First-principles data

MnPtCu2 in P4/mmm; DFT-HSE06 (remark: doubtful: it includes the strain energy of another functional's geometry); E_f: -0.4 eV per atom
TaPtSi in Pnma, +1.5% biaxial strain in the (001) plane; DFT-r2SCAN; average volume per atom: 15 Å³ per atom
BaCuSO in Pmmm; DFT-r2SCAN; a: 4.143 angstrom; b lattice parameter: 4.363 angstrom; c-axis lattice parameter: 4.453 angstrom; crystallographic density Dx: 5.135 g/cm3; avg. NN distance rNN: 2.400 angstrom; minimum first-shell distance around S: 2.182 angstrom
O2SbTi3 in P-3m1, trigonal, at 3 GPa; DFT-r2SCAN; ΔV/V: -1.713 %
Ge4NdRh6 in P-6m2, hexagonal, at 16 GPa; DFT-r2SCAN (remark: doubtful); optical constant n at 589 nm: 3.502; k (589 nm): 3.051
AcBi2HgLi2 in P-3m1, trigonal; DFT-PBEsol; D(E) averaged from about 0.2 eV below to about 0.2 eV above EF: 0.396 states/eV per atom
Ta6ON5 in I4/mmm; SevenNet-0 (machine-learned potential); B0: 268 GPa
CsN2Nb in Fd-3m, cubic; DFT (LDA); lowest photon energy hν with α ≥ 10 μm⁻¹: 1.879 eV; power reflection coefficient at 589 nm: 36.66 %; optical constant n at 589 nm: 3.697; k (589 nm): 1.134; optical constant n at 193 nm: 2.185; k (193 nm): 1.136
Sr2NiO4 in I4/mmm, spins ferromagnetic; DFT-PBEsol; magnetization M: 0.1 μB/atom
ScPt2Pb in Cmcm; WC (remark: doubtful: it includes the strain energy of another functional's geometry); E_f: -0.8 eV per atom
Ni5SnP in P4/mmm; PBEsol+DMFT; maximum dynamically screened moment of a d shell in the paramagnetic state: 0.061 μ_B; largest instantaneous d-electron local moment: 0.983 μ_B; quasiparticle mass enhancement: 1.335
MgInVCl6 in P312; PBEsol+DMFT; maximum dynamically screened moment of a d shell in the paramagnetic state: 2.863 μ_B; largest instantaneous d-electron local moment: 3.015 μ_B
CdO in P3m1, trigonal; DFT-HSE06; calculated lowest direct band-gap energy E_dir: 1.058 eV; median energy of optical excitations: 4.626 eV [experimental value: CdO (rocksalt, Fm-3m): smallest direct gap 2.3 eV (optical band gap)]
AsC2Hf4In in P-6m2, hexagonal; DFT-r2SCAN; D(E) averaged from about 0.2 eV below to about 0.2 eV above EF: 0.361 states/eV per atom
CuGePSe in R3m, rhombohedral, -0.75% biaxial strain in the (10-10) plane; DFT-PBEsol; average volume per atom: 20 Å³ per atom
MgZn4Se2Te3 in R3m; DFT (LDA); hole effective mass (harmonic mean over directions): 0.225 m_0
Cd2MgSe5Sn2 in R-3m, rhombohedral; DFT-r2SCAN; single-crystal elastic constant C33: 96.47 GPa; single-crystal elastic constant C44: 31.10 GPa; Poisson's ratio (Hill): 0.300; polycrystalline longitudinal sound velocity: 4.070 km s⁻¹; S-wave velocity of the polycrystalline material: 2.176 km s⁻¹; Debye temperature from elastic constants: 250.1 K
BiNa2S2ScSe2 in P2/m, monoclinic, +1% biaxial strain in the (001) plane; vdW-DF-cx; hole effective mass (harmonic mean over directions): 0.416 m_0; strain energy per atom: 1.330 meV atom⁻¹; average in-plane normal stress (+ tensile, − compressive): 1.009 GPa
MgNdOP in R-3m, rhombohedral; B3LYP; maximum spin magnetic moment on a single atom: 2.827 μ_B
Au3Mg4Pb in R-3m, rhombohedral; mBEEF; D(E) averaged from about 0.2 eV below to about 0.2 eV above EF: 0.304 states/eV per atom
AuBi3CoCu in P-3m1, trigonal; MACE-MPA-0 (machine-learned potential); frequency of the lowest Γ-point optical mode (negative values denote imaginary frequencies): 30.21 cm-1
Ge4SSe3 in Pm, monoclinic; DFT (LDA) (remark: doubtful); effective mass of electrons: 0.25 m_0
In4Te3 in Pnnm, orthorhombic, -3% biaxial strain in the (100) plane; DFT-r2SCAN; strain energy per atom: 13.13 meV atom⁻¹; average in-plane normal stress (+ tensile, − compressive): -2.180 GPa
δ′-NNb in P6_3/mmc, hexagonal, +2.25% shear strain between [0001] and [1-100]; DFT-HSE06; D(E) averaged from about 0.2 eV below to about 0.2 eV above EF: 0.138 states/eV per atom; strain energy per atom: 3.920 meV atom⁻¹; σ_shear: 5.316 GPa
Ni7Ti in P-6m2, hexagonal; PET-OMat-S (machine-learned potential); isotropic shear modulus μ (Hill approximation): 73.85 GPa; isotropic Young's modulus in the Voigt–Reuss–Hill (VRH) scheme: 196.6 GPa; single-crystal elastic constant C11: 302.8 GPa; single-crystal elastic constant C12: 155.6 GPa; single-crystal elastic constant C13: 119.5 GPa; single-crystal elastic constant C33: 346.3 GPa
Mg5SSeTe3 in R3m, rhombohedral, -1.2% uniaxial strain along [1-100]; DFT-r2SCAN; hole effective mass (harmonic mean over directions): 0.561 m_0; strain energy per atom: 0.596 meV atom⁻¹; axial stress under uniaxial loading (tensile positive): -0.522 GPa
Hf3O10Sr4 in I4/mmm, tetragonal, at 5 GPa; TASK; effective mass of electrons: 0.51 m_0
Ba3SSe2 in Immm, orthorhombic, +1.5% shear strain between [001] and [100]; DD-r2SCANH; calculated lowest direct band-gap energy E_dir: 3.652 eV
MnSe4SiTl2 in I-42m, tetragonal; DFT (LDA) (remark: doubtful: it includes the strain energy of another functional's geometry); E_f: -0.3 eV per atom
Co3Pd in Pmmn, orthorhombic; DFT-HSE06; calculated VBM–CBM gap: 0.0 eV
rhombohedral Al4C3, +2.25% shear strain between [0001] and [11-20]; DFT-PBEsol (remark: doubtful); effective mass of electrons: 0.35 m_0
MnSe5Ta in P2_1/m, monoclinic, spins alternating (010) planes; DFT (LDA) (remark: doubtful: it includes the strain energy of another functional's geometry); ΔE vs. FM start: -36.49 meV per Mn atom